Simulation summary

Task: estimate the ωB97X-D3(BJ) result for gaseous WH((CH3)3CNH)Cp2.
Answer: dipole moment 1.95 D

Task: estimate the HSE06 result for a Pt atom occupying a Zr lattice site in monoclinic zirconium(IV) oxide (P2<sub>1</sub>/c, No. 14) (M<sub>tot</sub> = 1 μ_B at q = -3, M<sub>tot</sub> = 0 μ_B at q = -4, metastable state at q = -4) (remark: one charge is never the lowest (negative U); it has rearranged away from the named sites; the host also self-traps holes; such energies were too low in their lab check).
Answer: vertical emission energy if radiative (hole capture at charge -4) 3.09 eV

Task: estimate the ωB97M-V//ωB97X-D3(BJ) result for the reactant complex of the gas-phase reaction Zr(N(CH3)2)4 + C6H5OH → Zr(OC6H5)(N(CH3)2)3 + HN(CH3)2 (singlet; second reactant: a molecular model of a phenolic hydroxyl; surface modeled: an oxidised carbon mask, or a resist) (remark: not checked against measurements).
Answer: enthalpy at 298 K relative to the separated reactants -45.1 kJ/mol

Q: What does DD-r2SCAN give for a Li atom occupying an Al lattice site paired with a Mg atom occupying an Al lattice site in wurtzite aluminium nitride (P6<sub>3</sub>mc, No. 186) (ground-state configuration in each charge state) (remark: not checked against measurements)?
A: The relaxation volume (charge -1, Fermi level at the valence band top) is 9.1 Å³, the relaxation volume (charge -1, Fermi level at the conduction band bottom) is 2.1 Å³, the slope of the formation energy with tensile biaxial strain in the (001) plane (charge -1, Fermi level at the valence band top) is -351 meV/%, the slope of the formation energy with tensile strain under uniaxial stress along [100] (charge -1, Fermi level at the valence band top, minimum over orientations) is -147 meV/% and the slope of the formation energy with tensile strain under uniaxial stress along [100] (charge -1, Fermi level at the valence band top, maximum over orientations) is -113 meV/%.

Task: estimate the r2SCAN on r2SCAN+rVV10 geometries result for intact adsorbed TaF5 on bare Ir(111) (coverage 0.98 per nm²).
Answer: work function with the adsorbate 6.24 eV

Q: What does HSE06 give for a Si atom occupying a Hf lattice site paired with a Ta atom occupying a Hf lattice site in ferroelectric orthorhombic hafnium(IV) oxide (charge -2, spin 1/2, about C1 symmetry, nucleus: Hf with 7 O at 2.05 to 2.30 Å, 3.47 Å from the atom with the most spin) (remark: hardly checked against measurements for such a metal; the electron may be partly the host's own; the isotropic part lacks core polarization)?
A: The isotropic ¹⁷⁷Hf hyperfine coupling a is 11.6 MHz and the axial ¹⁷⁷Hf hyperfine coupling b (A∥ = a + 2b) is -0.27 MHz.

Task: estimate the r2SCAN on r2SCAN+rVV10 geometries result for the reaction Si-H + HBr → Si-Br + H2 of one molecule with one Si-H bond in a-SiCN:H with 21 at.% H (modeled as Si<sub>46</sub>N<sub>32</sub>C<sub>26</sub>H<sub>28</sub>) (for one representative 1.5 Å bond, attacked Si with Si–H 1.50 Å and Si–C 1.78, 1.82 and 1.97 Å, leaving H bonded to 1 Si) (remark: the same calculation in r2SCAN+rVV10 missed its lab check on reaction energies; the glass is a bond-switching model; this glass's gap and easiest reactions may be those of defects).
Answer: reaction energy (from the free gas and the empty glass, with the by-product removed to the gas, negative if favourable) -0.64 eV

Q: What does RPBE//r2SCAN+rVV10 give for the reaction GeH4(g) → GeH3* + H* (dissociative adsorption; GeH3 goes to the N atom and H to the In atom) at two bonded surface atoms (bare In and bare N) on clean InN (11-20) (1.40 nm² surface cell) (remark: not checked against measurements)?
A: The adsorption energy before reaction (negative if bound) is 0.14 eV and the reaction energy (from the separated reactants to the product) is -0.63 eV.

Task: estimate the HSE06 result for a Mn atom occupying a Ti lattice site in tetragonal strontium titanium trioxide (I4/mcm, No. 140) (total magnetic moment 4 μB for q = -1 and 5 μB for q = -2) (remark: depends on the cell's size; may include a distortion of the host itself; from an extrapolated curve; such barriers missed their lab check, and real ones can be far lower).
Answer: Marcus capture barrier (electron capture at charge -1) 0.09 eV, classical capture barrier from the configuration-coordinate curves (hole capture at charge -2) 0.39 eV and Marcus capture barrier (hole capture at charge -2) 0.36 eV

Q: What does r2SCAN ΔSCF on r2SCAN+rVV10 geometries give for a surface Ti atom (bonded to 5 O, and to Cl of the adsorbate; 0.7 Å below the adsorbate-free surface's top heavy atom) beside intact adsorbed AlMe2Cl on clean anatase TiO<sub>2</sub>(101) (at a coverage of 0.86/nm²) (remark: its lab check passed, but had no case like this; its calibration, in a metal, may not carry over; less sure, as electrons probably drifted into a level that the hole pulls down; less sure for a transition metal in a compound)?
A: The core-level Ti 2p3/2 binding energy (from the vacuum level of the adsorbate-free surface, calibrated to one measured line) is 463.34 eV.

Q: What does r2SCAN give for C interstitial migration in PtAl<sub>2</sub> (platinum dialuminide) (Fm-3m, No. 225) (in its stable configuration C displaces Pt and occupies its site, at the highest-energy transition state for 3D diffusion, C coordinated by 2 Al and 2 Pt)?
A: The shortest C-Al distance is 1.93 Å, the shortest C-Pt distance is 2.05 Å, the distance of C from the nearest ideal Al site is 1.62 Å and the length of C's hop is 1.49 Å.

Task: estimate the HSE06-D3(BJ)//r2SCAN+rVV10 result for the reaction O-H* + O-AlMeCl* → (O)2AlCl* + CH4 (later ligand exchange; following O-H* + AlMe2Cl → O-AlMeCl* + CH4; the grafted Al is bonded to one O and two OH of the surface) on amorphous Ta2O5 with 4.7 OH per nm² (1.27 nm² cell) (remark: not checked against measurements; one patch of a glass that a learned potential made).
Answer: reaction energy (to the separated products) -0.20 eV, reaction energy (to the separated products, at the best site found) -0.42 eV, reaction energy (to the adsorbed products, before desorption) -0.44 eV and desorption energy of the gaseous product 0.24 eV

Task: estimate the harmonic transition-state theory on optB88-vdW//rev-vdW-DF2 result for the reaction Si2Cl6* → 2 SiCl3* on Ni/Si-terminated NiSi(010) (axes b < a < c) (remark: the same calculation in rev-vdW-DF2 missed its lab check on barriers; a lower path, on which other bonds change too, may exist; DFT didn't follow the whole path).
Answer: log10 of the forward rate constant in s⁻¹ (200 °C) 8.6, log10 of the forward rate constant in s⁻¹ (300 °C) 9.3, log10 of the forward rate constant in s⁻¹ (400 °C) 9.7, log10 of the backward rate constant in s⁻¹ (300 °C, per site at unit coverages) -4.3 and log10 of the reaction probability per collision from the gas (300 °C) -2.0

Q: What does r2SCAN give for a Cr interstitial defect in MgO (magnesium monoxide) (Fm-3m, No. 225) (lowest-energy structure on the migration pathway) (remark: not checked against measurements)?
A: The relaxation volume (charge +1, Fermi level at the valence band top) is 28.3 Å³ and the relaxation volume (charge +1, Fermi level at the conduction band bottom) is 38.1 Å³.

Q: What does rev-vdW-DF2 give for As in place of one Si atom 5.3 Å below the Si-terminated ZrSi2(021) surface (axes c < a < b) (remark: this method missed its lab check on pure metals)?
A: The substitution energy (As taken from gaseous AsH3 minus 3/2 H2, Si returned to solid Si) is -0.97 eV.

Q: What does transition-state theory with Eckart tunneling on r2SCAN-D4//ωB97X-D3(BJ) give for the formation of Ti(SiClF<sub>2</sub>)(CH<sub>3</sub>)Cl<sub>2</sub> from Ti(CH<sub>3</sub>)Cl<sub>3</sub> and SiF<sub>2</sub> via gas-phase insertion (remark: the same calculation in ωB97M-V missed its lab check on rates; overstated, as the saddle lies below the reactants; may be far slower at low pressure)?
A: The log10 of the rate constant in cm³ molecule⁻¹ s⁻¹ (100 °C, high-pressure limit) is -13.0, the log10 of the rate constant in cm³ molecule⁻¹ s⁻¹ (200 °C, high-pressure limit) is -13.4, the log10 of the rate constant in cm³ molecule⁻¹ s⁻¹ (300 °C, high-pressure limit) is -13.6 and the log10 of the rate constant in cm³ molecule⁻¹ s⁻¹ (400 °C, high-pressure limit) is -13.7.

Task: estimate the HSE06 result for Zn at a substitutional site paired with a Cr interstitial defect in diamond cubic elemental silicon (Fd-3m, No. 227) (charge +1, spin 3/2, about C3v symmetry, nucleus: Si with 4 Si at 2.36 to 2.40 Å and 1 Cr at 2.87 Å, 2.87 Å from the atom with the most spin, mean of 3 alike) (remark: may be spin-contaminated; the isotropic part lacks core polarization).
Answer: principal ²⁹Si hyperfine value (smallest in size) -0.45 MHz, principal ²⁹Si hyperfine value (middle in size) 0.74 MHz and principal ²⁹Si hyperfine value (largest in size) -3.85 MHz

Task: estimate the rev-vdW-DF2 result for an ordered monolayer of the amine C8H19N (R-NH2 → RNH2*, R = octyl) on (0001) face of bare rhenium (coverage 3.81 molecules nm⁻², 1 per surface cell) (remark: this kind of calculation missed its lab check; such changes were mostly too negative).
Answer: change in work function on coating -2.64 eV

Q: What does r2SCAN+rVV10 give for the reaction In-O + HF → In-F + H-O of one molecule with one In-O bond in InGaZnO<sub>4</sub> (amorphous) (search over bonds of this kind, lowest result) (remark: this method missed its lab check on reaction energies; a learned potential made the glass; the search is unsure in glasses with a metal; the attacked bond doesn't fully break)?
A: The reaction energy (from the free gas and the empty glass, negative if favourable) is -1.34 eV.

Task: estimate the r2SCAN ΔSCF on r2SCAN+rVV10 geometries result for a C atom (bonded to 4 Cl) of intact adsorbed CCl4 on clean (111) surface of copper (at a coverage of 1.14/nm²) (remark: its lab check passed, but had no case like this; at best metastable, as a reacted form is lower).
Answer: core-level C 1s binding energy (from the Fermi level, calibrated to one measured line) 288.45 eV

Task: estimate the r2SCAN result for an O vacancy near the interface of amorphous La2O3 on amorphous SiO2 (5.8 Å into the amorphous SiO2 from interface 2, at a site bonded to 2 Si) (remark: one site in one model; shallow levels aren't counted; includes a wider rearrangement of the stack).
Answer: stable charge with the Fermi level at the VBM of amorphous La2O3 2 e and stable charge with the Fermi level at the CBM of amorphous La2O3 0.00 e

Q: What does r2SCAN give for H_i at the Si<sub>3</sub>N<sub>4</sub>/GaN interface for both polarities of GaN (2.5 Å into the GaN from interface 2, the N face, (000-1), of GaN against Si3N4, bonded to 1 N at charge +1, bonded to 2 Ga at charge -1, Fermi level at the VBM of GaN, against H2 molecules) (remark: one site in one model; not checked against measurements)?
A: The formation energy (charge +1) is -1.04 eV and the formation energy (charge -1) is 3.86 eV.

Task: estimate the r2SCAN+rVV10 result for the band of the Mo-Cl stretch of Cl bonded to Mo (one mode per cell) at the reacting site after the step O-MoCl4* + AlMe3 → O-MoMeCl3* + AlMe2Cl (earlier: MoCl5 binds at O-H and loses Cl as HCl) on α-cristobalite SiO<sub>2</sub>(101) slab bearing 4.9 single silanols (≡Si-OH) per square nanometer of surface (cell area 1.6 nm²) (remark: the product may have lower forms).
Answer: mean length of the stretching bonds 2.270 Å and Cartesian force constant between the bond's two atoms (along the bond) 13.0 eV/Å²

Q: What does r2SCAN+rVV10 give for the reaction NH2* → NH* + H* (decomposition of an adsorbed fragment; the group's H moves to a surface C atom that is bonded to its site) at two bonded surface atoms (C-NH2 and bare C) on otherwise H-covered diamond(110) surface (1.07 nm² supercell)?
A: The change in the cell's outward dipole (at the transition state, from the surface before the step) is -0.14 e Å and the change in the cell's outward dipole (with the products adsorbed, from the surface before the step) is -0.12 e Å.

Task: estimate the transition-state theory on RPBE result for an isolated W adatom on Al(111) with 25% In in the top layer (remark: not checked against measurements; the search for paths was incomplete; a lower route may have been missed; the adatom is metastable, as it's lower once it enters or rearranges the surface; a saddle lies slightly off the traced path; functionals disagree on its spin; the added element's arrangement is assumed; the prefactor is assumed, and may be tenfold off).
Answer: rate per path of hopping in the easiest direction (25 °C) 0.79 s⁻¹, rate per path of hopping in the easiest direction (100 °C) 390 s⁻¹, rate per path of hopping in the easiest direction (250 °C) 490000 s⁻¹ and rate per path of hopping in the easiest direction (400 °C) 2.7e+07 s⁻¹

Q: What does rev-vdW-DF2 on r2SCAN+rVV10 geometries give for one HF molecule in As<sub>2</sub>Se<sub>3</sub> (amorphous) (at the bottleneck of one simulation cell, centered 2.19 Å from the nearest atom of the unperturbed glass, shortest guest–host contact H···Se 2.60 Å) (remark: not checked against measurements; a learned potential made the glass; the gas only turns or shifts at the saddle; a lower path may be missing)?
A: The barrier to permeation (highest point of the easiest path through the glass, relative to the free gas) is 0.06 eV and the barrier to diffusion (highest point of the easiest path through the glass, relative to the lowest site) is 0.57 eV.

Q: What does HSE06 on r2SCAN geometries give for iridium interstitial in amorphous Ga<sub>2</sub>O<sub>3</sub> (charge state 0, averaged over the lowest-energy site in each cell) (remark: not checked against measurements; a learned potential made the glass; charge or spin leaves the guest in some cells; an electronic state is unsure)?
A: The solution energy (against a free Ir atom) is -3.34 eV.

Q: What does r2SCAN give for a Si atom occupying a Sb lattice site paired with a Te atom occupying a Sb lattice site in zinc blende gallium(III) antimonide (charge 0, Cs symmetry, local vibrational mode: the 2nd highest of 3)?
A: The share of the mode's kinetic energy (on the defect's Si) is 0.80, the share of the mode's kinetic energy (on a Ga 2.43 Å from the defect's Si, the higher in share of 2 such) is 0.10, the share of the mode's kinetic energy (on a Ga 2.43 Å from the defect's Si, the lower in share of 2 such) is 0.10 and the angle of the motion from a ⟨110⟩ direction (for the defect's Si) is 1 degrees.

Q: What does G₀W₀@r2SCAN + r2SCAN relaxation energies give for an As atom occupying a Zn lattice site in Zn<sub>3</sub>MgSe<sub>4</sub> (P-43m, No. 215) (atomically ordered alloy) (remark: a charge may not be stable; the host's gap may be too narrow; not converged with the cell's size; not checked against measurements)?
A: The transition level above valence band (+2/+1) is 0.38 eV.

Task: estimate the r2SCAN result for near-interfacial nitrogen vacancy in the Al<sub>2</sub>SiO<sub>5</sub>/GaN(0001) system (interface 1: Ga-polar GaN(0001) against Al<sub>2</sub>SiO<sub>5</sub>, site 1.5 Å into GaN with 4 Ga neighbours) (remark: one site in one model; the defect moves or rebonds away from this site; the same calculation in HSE06 missed its lab check).
Answer: effective correlation energy U (charge 0) -0.56 eV

Task: estimate the r2SCAN+rVV10 result for a parallel bilayer of CdI2-type ZnCl2 on GaS sliding from AbbA BcA to AbbA CaB stacking (stacking notation starts at the bottom, capitals mark anions, common in-plane lattice imposed on the layers) (remark: not checked against measurements; rough, as the fitted sliding curve is poor; the shear stress is rough).
Answer: peak interlayer shear stress (out of AbbA BcA stacking) 251 MPa

Task: estimate the r2SCAN+rVV10 on r2SCAN geometries result for an extra Ag atom in organosilicate glass (SiCOH) with one methyl group to three Si (charge +1, mean over cells) (remark: not checked against measurements; the glass is a bond-switching model).
Answer: barrier to migrate 10 Å from its lowest site 0.56 eV